Computed values

NdEr3S6 (neodymium erbium sulfide) (No. 11), Cl(S) defect, site 2e at 0.48 0.25 0.11, in the growth that favours it most | r²SCAN with HSE06 band edges (remark: further charges may be stable) | E_form (E_F at midgap): -0.65 eV